First-principles data

HSE06 predicts that orthorhombic hafnium oxide (space group Pbcn, No. 60) has a computed smallest direct band-gap energy Eg,dir of 6.45 eV, a density of 9.49 g cm⁻³ and a decomposition energy ΔEd (compound minus competing phases) of 22 meV per atom. Measurements on HfO2 (phase not stated) find a smallest direct gap of 5.9 eV and a density of 10.108 g/cm³ (X-ray diffraction). HSE06 predicts that tetragonal CuGaGeTe4 (space group I-4, No. 82) has a computed smallest direct band-gap energy Eg,dir of 1.24 eV and a computed fundamental gap including spin–orbit effects of 0.53 eV.